Computed values

At the r²SCAN level, the (101) surface plane of PtBe8Zn23Te32 (P-42m) shows a surface energy of 0.33 J/m2. According to r²SCAN, Fe2Nb (Fd-3m) has a formation energy of -0.02 eV/atom. In the lab, Fe2Nb (C14, P63/mmc) shows a formation enthalpy of -61.4 kJ/mol, or -0.212 eV/atom. At the r²SCAN level, ZrY2NaKSb2Cl2 (P4/nmm) shows a density of 4.30 g/cm³, an energy above competing phases of 73 meV/atom and a states at Fermi level of 0.42 per eV per atom. At the r²SCAN+rVV10 level, Ca8H16TeO15 (Cm) shows a shear modulus of 13 GPa and a Young's modulus of 33 GPa. According to r²SCAN, the (01-12) surface of SrO (P-3m1) (remark: on (01−12), C next to Sr, H to O) has an energy of CH4's fragments side by side in r2SCAN of 0.00 eV. At the r²SCAN level, Ir2MnRe (P4/mmm) shows a net magnetic moment of 0.00 μB/atom. At the r²SCAN+U level, Mo6Mg2CuGdO16 (P3m1) shows a density of 6.09 g/cm³ and an energy above competing phases of 133 meV/atom. According to a search for hops corrected in HSE06 (with a learned potential, which alone relaxed some or all structures), alpha-quartz germanium dioxide (P3121) (ion: H, by: interstitial, directions: 3) has a migration barrier for interstitial H in all three directions, by HSE06 of 0.25 eV. At the PBEsol level, SnOs2Zr3LaBaS (P4/nmm) shows a density of 8.20 g/cm³, an energy above competing phases of 32 meV/atom and a states at Fermi level of 0.58 per eV per atom. According to r²SCAN+rVV10, Sn5In6Ni6Co3Rb2 (R-3m) has a formation energy of -0.16 eV/atom. According to HSE06 with spin-orbit coupling where it matters, averaged at 300 K, over all directions, CdGa2P4H4 (I-4) has a mean hole mass in HSE06 of 0.83 mₑ. At the HSE06 level, AlAgCa3As2Se2 (P2/m) shows a volume of 23.8 Å³/atom. According to HSE06, WSi2N4 (P63/mmc) has a calculated band gap of 2.58 eV. According to r²SCAN, VRh6Zn5 (Cmmm) has a bulk modulus of 206 GPa. At the DD-RSH-CAM level, K2Pb2O3 (I213) shows a calculated band gap by DD-RSH-CAM of 3.01 eV. According to r²SCAN+D4, La4GeTe4 (Cmce) has a net magnetic moment of 0.00 μB/atom.